{"compound": "Mn10Fe10B19", "space_group": "P1", "method": "r2SCAN", "max. atomic moment [μ_B]": 2.53, "saturation magnetisation μ_0M_s [T]": 1.51, "magnitude of the spin polarization at the Fermi level [%]": 8, "energy advantage of parallel spin alignment over the best alternative arrangement [meV per magnetic atom]": 38}
{"compound": "Cs2HgMnCl6", "space_group": "Fm-3m", "method": "r2SCAN+rVV10", "max. atomic moment [μ_B]": 4.34, "saturation magnetisation μ_0M_s [T]": 0.00, "energy advantage of parallel spin alignment over the best alternative arrangement [meV per magnetic atom]": -39}
{"compound": "SmCrC2", "space_group": "Amm2", "method": "r2SCAN", "remark": "4f moments left out", "max. atomic moment [μ_B]": 2.13, "saturation magnetisation μ_0M_s [T]": 0.00, "magnitude of the spin polarization at the Fermi level [%]": 0.0, "energy advantage of parallel spin alignment over the best alternative arrangement [meV per magnetic atom]": -81.1}
{"compound": "RbTiCl3", "space_group": "Pm-3m", "method": "r2SCAN+U+rVV10", "max. atomic moment [μ_B]": 1.56, "saturation magnetisation μ_0M_s [T]": 0.00, "energy advantage of parallel spin alignment over the best alternative arrangement [meV per magnetic atom]": -34}